First-principles data

## monoclinic Zn$_4$Hg$_2$S$_2$TeSe$_3$ in Cm, No. 8
optPBE-vdW results
remark: doubtful: it includes the strain energy of another functional's geometry
HgZn$_2$SSe$_2$–HgZn$_2$STe$_2$ mixing energy (P3m1 endmembers as reference): 0.855 meV per atom